DFT results

With HSE06, we obtain for the (10$\bar{1}$0) ScAlN$_2$ surface [R$\bar{3}$m, No. 166] (slab thickness = 4.4 Å) a theoretical band gap of 1.09 eV.
With PBEsol, we obtain for PtPdGe$_2$ [Pmn2$_1$, No. 31] a unit cell dimension a of 3.648 Å, a lattice parameter b of 5.713 Å, a lattice constant c of 6.130 Å, a mass per unit volume of 11.61 g/cm³, a ⟨d$_{NN}$⟩ of 2.483 Å and a shortest interatomic distance d$_{min}$ of 2.478 Å.
Calculations on a $\mathrm{V_{Se}}$ (q = 0) center in Mg$_2$SSe [C2/m, No. 12] (-2.4% equibiaxial strain in (11$\bar{2}$0) ∥ cubic {110}, supercell size: 72 atoms) with HSE06@PBE yield a theoretical widest DOS gap near the Fermi level E$_F$ of 1.643 eV and a theoretical gap between the highest occupied and lowest unoccupied levels of 1.643 eV.
With PET-OMat-S (machine-learned potential), we obtain for Al$_3$Ga$_3$As$_2$Sb$_4$ [C222, No. 21] a bulk elastic modulus of 50 GPa.
With PBE, we obtain for a (001)-oriented film of hafnium oxide (HfO$_2$) (thickness: approx. 8 Å) a unit cell dimension a of 6.896 Å, a lattice parameter b of 6.896 Å, a ⟨d$_{NN}$⟩ of 2.005 Å and a geometric thickness (center to center of the outermost atoms) of 6.379 Å.
With PBEsol, we obtain for Te substituting for Br in wurtzite AgBr [P63mc] (1 in 24) (remark: doubtful) a M$_{tot}$ per cell of 0.326 μ_B and a maximum site-projected spin moment of 0.050 μ_B.
With PBEsol, we obtain for gray tin (tin) a unit cell dimension a of 6.540 Å, a mass per unit volume of 5.638 g/cm³, a ⟨d$_{NN}$⟩ of 2.832 Å and a mean Sn–neighbor distance (4 nearest neighbors) of 2.832 Å. In the lab, Sn (Fd-3m) shows a = 6.49 Å (α (grey, cubic)) and a density of 5.75 g/cm³ (grey tin, 293 K).
Calculations on Sn$_2$SiGe$_3$ [P3m1, No. 156] with PBEsol yield a unit cell dimension a of 4.178 Å and a lattice constant c of 20.69 Å.